## cubic AlAs(110)/hexagonal K3P(10-10) heterointerface
r2SCAN+rVV10 with HSE06 band edges results
valence offset (film less substrate): -0.811 eV
conduction offset (film less substrate): 0.296 eV